crystal & symmetry & system & functional & remark & result \\
\hline
BaSr$_{3}$F$_{8}$ & Pm$\bar{3}$m & - & r2SCAN & - & electronic permittivity 2.19; ionic permittivity 4.83; refractive index 1.48; birefringence 0.000; reflectance below the gap 0.038; electronic polarisability 13.9 Å³ per formula unit \\
CoGa$_{2}$Se$_{4}$ & I$\bar{4}$ & absolute temperature 600 K & r2SCAN & - & lattice thermal conductivity (a) 4.2 W/(m K); lattice thermal conductivity (b) 4.2 W/(m K); lattice thermal conductivity (c) 5.3 W/(m K) \\
InNbF$_{5}$ & Imma & - & r2SCAN+rVV10 & - & net magnetic moment 0.1 μB per atom \\
KMo$_{5}$O$_{13}$ & P2$_{1}$ & - & r2SCAN+U & - & mean phonon frequency (K) 109 cm-1; mean phonon frequency (Mo) 244 cm-1; mean phonon frequency (O) 428 cm-1 \\
AgRh(SO$_{4}$)$_{2}$ & C2/m & - & r2SCAN & - & theoretical band gap 1.6 eV \\
SiTe$_{2}$ & P2$_{1}$/c & - & r2SCAN+rVV10 & - & theoretical least direct gap 1.40 eV; theoretical band gap with spin-orbit coupling 0.79 eV \\
h-TiAl$_{2}$ & - & absolute temperature 300 K & r2SCAN & metallic, and in good metals electrons carry most of the heat; the lattice part leaves out scattering by electrons, so may be too high & electronic thermal conductivity by Wiedemann Franz at 300 K 45 W/(m K); lattice thermal conductivity 26 W/(m K); isotopically pure lattice thermal conductivity 29 W/(m K); lattice thermal conductivity in 100 nm grains 19 W/(m K); lattice thermal diffusivity 12 mm²/s; isochoric heat capacity 2.30 MJ/(m³ K); heat capacity weighted anharmonic linewidth percent of frequency 0.34 \\
orthorhombic BaCu$_{2}$Se$_{2}$ & - & - & r2SCAN & - & percent change of axes for 1 percent of volume (a) 0.44; percent change of axes for 1 percent of volume (b) 0.30; percent change of axes for 1 percent of volume (c) 0.26 \\